Formula	Space group	System	lab value	Functional	Remark	Result
β-silicon nitride	P6<sub>3</sub>/m, No. 176	-	Si3N4 (amorphous): band gap = 5.0 eV (approximate value)	HSE06	-	calculated max. energy gap near E<sub>F</sub> 5.839 eV; calculated gap between the highest occupied and lowest unoccupied levels 5.839 eV
Ga<sub>2</sub>Se<sub>3</sub> (gallium(III) selenide)	-	slab cut parallel to the (010) plane, about 12 Å thick, with Te for the outermost Se	-	PBEsol	-	mean nearest-neighbor separation 2.401 Å; vertical height h between the lowest and highest atoms 10.69 Å; first-neighbor distance from a substitutional site to the film's host atoms 2.510 Å
Pt<sub>2</sub>Si<sub>3</sub>	P6<sub>3</sub>/mmc, No. 194	(0001) slab, 12.1 Å film	-	PBE	-	surface formation energy 1.10 J/m2
Pt5S2Se8	P-3m1	neutral Pt interstitial, 45-atom cell, from the pure elements	-	LDA	doubtful: it includes the strain energy of another functional's geometry	formation enthalpy 1.47 eV